crystal	space group	method	largest atomic moment [μB]	magnetisation [T]	lead of parallel spins over the best other order [meV per magnetic atom]
Cu3Ti2O6	C2/m	r2SCAN+U	0.67	0.00	-2